Simulation summary

NbMn$_4$In (space group F$\bar{4}$3m, No. 216) was studied in PBEsol, where its lattice parameter along the a axis equals 6.783 angstrom.
Within HSE06, neutral V_U in Al₃Pd₂U (space group P6/mmm, #191) (pure-element reservoirs, 36-atom supercell) (remark: not the ground state; doubtful: it includes the strain energy of another functional's geometry) is found to have a defect formation energy of 4.3 eV.
CdHg$_4$Se$_2$S$_3$ (space group C2, No. 5) was studied in Hartree-Fock (remark: doubtful: it includes the strain energy of another functional's geometry), where its mixing enthalpy with respect to I$\bar{4}$ CdHg$_4$Se$_5$ and I$\bar{4}$ CdHg$_4$S$_5$ equals 4.938 meV per atom.
Na substituting for Sr in Sr2Ir3Rh (space group R-3m) (1 in 8) was studied in TM, where its DOS near E$_F$ (about ±0.4 eV) equals 0.962 states/eV per atom.
The (11-20) surface of MoRuGe (space group P-6m2) (10.5 Å film) was studied in HSEsol+SOC, where its vacuum work function equals 4.7 eV.
Within HISS, Ba$_2$NiCu (11$\bar{2}$0) (space group R3m, No. 160) (6.4 Å slab) is found to have a vacuum work function of 2.5 eV.
Within r2SCAN+D3(BJ), Cd replacing Ag in AgS$_2$ (space group Fmmm, No. 69) (1 in every 10 substituted) is found to have a DOS near E$_F$ (about ±0.4 eV) of 0.178 states/eV per atom.
Within r²SCAN, Ag replacing Au in Y$_3$AuZn$_2$ (space group P$\bar{3}$m1, No. 164) (1 in every 6 substituted) is found to have a substitution energy of 1.2 eV.
Er substituting for Y in 2H-YCuO2 (space group P63/mmc) (1 in 8) was studied in HSEsol, where its calculated energy of the lowest unoccupied state relative to the highest occupied state equals 4.023 eV, its net spin magnetic moment per cell equals 3 μB and its maximum local spin moment equals 2.950 μB.
Within MACE-MPA-0 (machine-learned potential), Zr$_3$Ni$_4$Si$_3$Ge (space group Imm2, No. 44) is found to have an enthalpy of formation of -0.8 eV per atom.
Within r2SCAN+rVV10, Pb12S10TeSe (space group C2/m) (remark: doubtful: it includes the strain energy of another functional's geometry) is found to have a mixing enthalpy with respect to C2/m Pb$_6$S$_5$Te and C2/m Pb$_6$S$_5$Se of 0.484 meV per atom.
Sn replacing Ge (5-fold site) in Y$_2$Cu$_4$AlGe$_3$ (space group C222, No. 21) (1 in every 9 substituted) was studied in r²SCAN, where its lattice parameter along the a axis equals 5.716 angstrom, its b equals 5.721 angstrom, its lattice parameter c equals 10.35 angstrom, its average distance from the dopant site to its 5 nearest neighbors equals 2.559 angstrom and its relative change in volume per atom equals 1.785 %.